First-principles data

Q: What does LAK ΔSCF on r2SCAN geometries give for an O atom (neighbours Zn at 1.99 Å (which has 3 O), Zn at 2.09 Å (5 O), Zn at 2.17 Å (4 O), Zn at 2.21 Å (4 O), In at 2.23 Å (6 O); 2.63 Å from the defect) at an O vacancy holding one H (charge +1; as H on metal; the missing O was bonded to 4 Zn; nearest metals Zn at 1.9 Å, Zn at 1.9 Å, Zn at 2.1 Å, Zn at 2.6 Å and Zn at 3.2 Å) in amorphous indium-zinc oxide (1:5 In:Zn) (remark: not checked against measurements; a learned potential made the glass; without the cell's charged background, about 0.2 eV higher per unit of positive charge)?
A: The E_B(O 1s) − ⟨E_B(O 1s, defect-free film)⟩ is -0.05 eV.

Q: What does PBEsol give for random substitution of aluminum by zirconium in Al2Cu [#140] (11.9 defects per 100 lattice sites, i.e. 18% of the Al sublattice) (remark: many defects may have changed form on relaxing)?
A: The shortest Zr–Zr distance is 2.82 Å, the minimum interatomic distance r_min for Zr-Cu pairs is 2.58 Å, the minimum interatomic distance r_min for Zr-Al pairs is 2.71 Å, the shortest Cu–Cu distance is 2.33 Å, the minimum interatomic distance r_min for Cu-Al pairs is 2.32 Å and the shortest Al–Al distance is 2.49 Å.

Task: estimate the LAK on r2SCAN geometries result for AlP (F-43m) with Se on 1.56% of the P sites (3.8×10²⁰ cm⁻³) (periodic array of neutral dopants, at the undoped r2SCAN lattice, no spin-orbit coupling) (remark: not checked against measurements).
Answer: Fermi level position above the conduction band edge of the undoped host in the rigid-band approximation (RBA) at the same electron count 0.214 eV and density of states at the Fermi energy for a rigid-band model of the pristine host with equal electron density 2.9e+21 per eV per cm³

Q: What does RPBE ΔSCF on r2SCAN+rVV10 geometries give for a C atom (bonded to 3 H and C; one of 4 alike) of intact adsorbed Hf(NEtMe)4 on clean Cu(111) surface (0.67 nm⁻² coverage) (remark: not checked against measurements; the hole is probably overscreened in this small cell; a charge-transfer final state, so the main line may lie higher)?
A: The core-level C 1s binding-energy shift (relative to C bonded to 3 H and C in gaseous Hf(NEtMe)4, after adding the adsorbate-free surface's work function) is 0.20 eV.

Task: estimate the ωB97M-V//ωB97X-D3(BJ) result for the gas-phase dissociation CrCp(CO)(NO)⁻ → CrCp(NO)⁻ + CO (remark: not checked against measurements; spin-contaminated).
Answer: reaction energy for dissociation at 0 K 0.82 eV

Q: What does HSE06 give for indium-site gold (Au_In) in bixbyite In2O3 (charge +1, spin 1/2, on the In site with 6 O at a mean 2.18 Å, about Ci symmetry, nucleus: In with 6 O at 2.12 to 2.28 Å, 3.38 Å from the atom with the most spin, mean of 2 alike) (remark: this charge is never the stable one; the isotropic part lacks core polarization)?
A: The smallest-magnitude principal component of the indium-115 hyperfine interaction is -51.9 MHz, the indium-115 hyperfine tensor eigenvalue with the second-largest absolute value is -53.4 MHz and the largest-magnitude principal value of the ¹¹⁵In hyperfine tensor is -55.3 MHz.

Q: What does optB86b-vdW on r2SCAN geometries give for vacancy-mediated migration of tin in MoC [#187] (substituting for Mo, as a complex with a vacant Mo site) (remark: not checked against measurements; the host rearranges differently round the pair and the lone vacancy)?
A: The binding energy of the solute–vacancy pair (positive values mean binding) is 1.09 eV.

Q: What does HSE06 give for tin-site gold (Au_Sn) in cassiterite (SnO2) (total magnetic moment 1 μB for q = 0 and 2 μB for q = -1) (remark: the spin is unsure)?
A: The total mass-weighted distortion ΔQ (0/-1) is 1.78 amu^½ Å and the largest atomic displacement between the 0 and -1 charge states is 0.14 Å.

Q: What does r2SCAN+rVV10 give for the reaction Sn-O + NH3 → Sn-NH2 + H-O of one molecule with one Sn-O bond in amorphous ZnSnO3 (at one 2.03 Å bond picked as typical, with the attacked Sn bonded to 6 O, and the leaving O to 1 Zn and 2 Sn at angles of 106° and 128° to the bond, with the molecule beside it, before it reacts) (remark: a learned potential made the glass; other bonds change too)?
A: The Bader charge on the attacked Sn atom is 2.52 e, the Bader charge on the leaving O atom is -1.28 e, the Bader charge of the nitrogen from the molecule is -1.37 e and the atoms-in-molecules (AIM) net charge of the transferred hydrogen is 0.47 e.

Task: estimate the r2SCAN+rVV10 result for ZrS2 [P-3m1] (1T polytype, in tension along [0001], other stresses relaxed) (remark: on a k-mesh that may miss the band edges).
Answer: calculated E_gap (tensile strain = 10%) 1.38 eV, calculated E_gap (tensile strain = 12.5%) 1.40 eV and calculated E_gap (tensile strain = 15%) 1.42 eV

Task: estimate the r2SCAN ΔSCF on r2SCAN+rVV10 geometries result for a C atom (bonded to 3 C and Ru; one of 2 alike) of intact adsorbed (2,4-dimethylpentadienyl)(ethylcyclopentadienyl)ruthenium on clean Mo(110) surface (0.89 nm⁻² coverage) (remark: its lab check passed, but had no case like this; partly dissociated, with a bond stretched by over 18%).
Answer: C 1s binding energy (referenced to the Fermi level, calibrated to one measured line) 284.88 eV

Q: What does HISS give for the magnesium–vacancy complex (Mg_Si–V_O) in alpha-quartz SiO2 [#154] (total magnetic moment 1 μB for q = +1 and 0 μB for q = 0) (remark: such values missed their lab check)?
A: The 0 K emission peak width (FWHM) for capture of a CBM electron by the +1 charge state is 0.72 eV.